DFT results

HSE predicts that Al4CuNi (space group P-3m1) has an electronic density of states near the Fermi level (within about 0.4 eV) of 0.271 states/eV per atom. rMS-RPBEl gives In5ReLa (space group P4/mmm) an electronic density of states near the Fermi level (within about 0.4 eV) of 0.579 states/eV per atom. OFR2 predicts that bismuth on the tellurium site (Bi_Te) (site 2 of 3) in NbHf2S3Te3 (space group P3m1) (1 of 12 replaced) has an electronic density of states near the Fermi level (within about 0.4 eV) of 0.446 states/eV per atom. TM gives a neutral Ga interstitial in La2Cu4Zn3Ga (space group P-4m2) (30-atom cell) an electronic density of states near the Fermi level (within about 0.4 eV) of 0.564 states/eV per atom. GGA-PBEsol gives a neutral copper interstitial (Cu_i) in ZnCu3Ca4 (space group Pmm2) (supercell of 32 atoms) an electronic density of states near the Fermi level (within about 0.4 eV) of 0.587 states/eV per atom. GGA-PBEsol predicts that Pt substituting for Ni in Y2NiGe3 (space group P6/mmm) (1 in 4) has an electronic density of states near the Fermi level (within about 0.4 eV) of 0.377 states/eV per atom. GGA-PBEsol predicts that Rh6MnSiAs3 (space group P-6m2) has an electronic density of states near the Fermi level (within about 0.4 eV) of 0.484 states/eV per atom, a DOS spin polarization near EF of -14.94 % and a maximum spin magnetic moment on a single atom of 4.218 μB. vdW-DF-cx predicts that calcium on the strontium site (Ca_Sr) in PdSrSb (space group I4_1md) (1 of 10 replaced) has an electronic density of states near the Fermi level (within about 0.4 eV) of 0.445 states/eV per atom. DFT-LDA gives Al7Ti8Ge (space group Imma) (large pair separation) an electronic density of states near the Fermi level (within about 0.4 eV) of 0.833 states/eV per atom. vdW-DF-cx gives tungsten on the molybdenum site (W_Mo) in MoTa2 (space group C2/m) (1 of 12 replaced) an electronic density of states near the Fermi level (within about 0.4 eV) of 0.863 states/eV per atom. HSE gives Zr4TiHfN2 (space group C2/m) an electronic density of states near the Fermi level (within about 0.4 eV) of 0.392 states/eV per atom. SCAN+rVV10 predicts that Au substituting for Zr in ZrS (space group P4/nmm) (1 in 16) has an electronic density of states near the Fermi level (within about 0.4 eV) of 0.514 states/eV per atom. r²SCAN+SOC predicts that tin on the antimony site (Sn_Sb) in NiBa2SbO6 (space group Fm-3m) (1 of 4 replaced) has an electronic density of states near the Fermi level (within about 0.4 eV) of 0.190 states/eV per atom. HSE gives nitrogen on the carbon site (N_C) (next to 3 Nb and 1 Si) in Nb2ZrSi2C5 (space group P3m1) (1 of 20 replaced) an electronic density of states near the Fermi level (within about 0.4 eV) of 0.231 states/eV per atom. vdW-DF2 predicts that CuAg6Au5 (space group Immm) has an electronic density of states near the Fermi level (within about 0.4 eV) of 0.267 states/eV per atom. r²SCAN gives Nb3Ca2O8 (space group C2/m) an electronic density of states near the Fermi level (within about 0.4 eV) of 0.279 states/eV per atom. r²SCAN gives Cr3Ti2Hf2N7 (space group R3m) (remark: doubtful) an electronic density of states near the Fermi level (within about 0.4 eV) of 0.274 states/eV per atom, a DOS spin polarization near EF of -33.84 % and a maximum spin magnetic moment on a single atom of 2.464 μB. r²SCAN gives a neutral bismuth interstitial (Bi_i) in Sc5SbBi4 (space group Immm) (supercell of 30 atoms) an electronic density of states near the Fermi level (within about 0.4 eV) of 0.247 states/eV per atom. GGA-PBEsol gives a neutral vacant phosphorus site (Va_P) (next to 3 Mo, 2 Nb and 1 Ta) in MoNbTaP3 (space group Cm) (supercell of 36 atoms) an electronic density of states near the Fermi level (within about 0.4 eV) of 0.424 states/eV per atom. r²SCAN predicts that diiron carbide (Fe2C) (space group Pbcm) has an electronic density of states near the Fermi level (within about 0.4 eV) of 0.552 states/eV per atom, a DOS spin polarization near EF of -46.04 % and a maximum spin magnetic moment on a single atom of 2.562 μB. optPBE-vdW predicts that nickel on the copper site (Ni_Cu) in CuTi2H2 (space group I4/mmm) (1 of 5 replaced) (remark: doubtful: it relaxed to a cell whose proportions differ from the given one's by over 8%) has an electronic density of states near the Fermi level (within about 0.4 eV) of 0.810 states/eV per atom. r²SCAN gives a neutral vacant silicon site (Va_Si) (next to 2 Mo, 6 Si, 2 Ta and 2 Ti) in TaMo2TiSi4 (space group Pmm2) (supercell of 32 atoms) an electronic density of states near the Fermi level (within about 0.4 eV) of 0.497 states/eV per atom. r²SCAN+SOC gives scandium on the tantalum site (Sc_Ta) in PdTa (space group P4/nmm) (1 of 16 replaced) an electronic density of states near the Fermi level (within about 0.4 eV) of 0.482 states/eV per atom. GGA-PBEsol gives iridium on the platinum site (Ir_Pt) in FeSi-type AlPt (1 of 16 replaced) an electronic density of states near the Fermi level (within about 0.4 eV) of 0.289 states/eV per atom. MS0 predicts that chlorine on the nitrogen site (Cl_N) in RhCaN (space group P4/mmm) (1 of 8 replaced) has an electronic density of states near the Fermi level (within about 0.4 eV) of 0.401 states/eV per atom. HSE predicts that a neutral Al vacancy in Y4AlSe2 (space group P21/m) (28-atom cell) has an electronic density of states near the Fermi level (within about 0.4 eV) of 0.575 states/eV per atom. r²SCAN gives copper on the silicon site (Cu_Si) in α-diplatinum silicide (1 of 8 replaced) (remark: doubtful: the cell's symmetry or starting geometry may have kept it from a lower structure) an electronic density of states near the Fermi level (within about 0.4 eV) of 0.258 states/eV per atom. optB88-vdW gives calcium on the magnesium site (Ca_Mg) in PdScMg2 (space group Cmcm) (1 of 12 replaced) an electronic density of states near the Fermi level (within about 0.4 eV) of 0.704 states/eV per atom. HSE gives Nb substituting for Co in VCo3 (space group Pm-3m) (1 in 24) an electronic density of states near the Fermi level (within about 0.4 eV) of 0.355 states/eV per atom. HISS predicts that bismuth on the lead site (Bi_Pb) in PbLa3C (space group R-3m) (1 of 7 replaced) has an electronic density of states near the Fermi level (within about 0.4 eV) of 0.441 states/eV per atom. N12 gives zirconium on the titanium site (Zr_Ti) (next to 8 Ti and 4 Zn) in ZnAuTi4 (space group P4/mmm) (1 of 16 replaced) an electronic density of states near the Fermi level (within about 0.4 eV) of 0.857 states/eV per atom. r²SCAN+SOC predicts that IrTi (space group Cmcm) has an electronic density of states near the Fermi level (within about 0.4 eV) of 0.706 states/eV per atom.